Task: estimate the r²SCAN result for Cr3Si-type PtTi3.
Answer: rms Fermi velocity 2.90 10⁵ m/s, a-axis plasma frequency 3.15 eV, plasma energy along the b direction 3.15 eV and ħω_p,c 3.15 eV

Task: estimate the r²SCAN result for HfScSb (P4/nmm).
Answer: rms Fermi velocity 3.49 10⁵ m/s, a-axis plasma frequency 3.94 eV, plasma energy along the b direction 3.94 eV and ħω_p,c 2.09 eV

Q: What does r²SCAN give for moncheite (platinum ditelluride)?
A: The rms Fermi velocity is 6.59 10⁵ m/s, the a-axis plasma frequency is 4.44 eV, the plasma energy along the b direction is 4.44 eV and the ħω_p,c is 4.13 eV.

Q: What does r²SCAN give for ReY2C2 (Pnma)?
A: The rms Fermi velocity is 3.23 10⁵ m/s.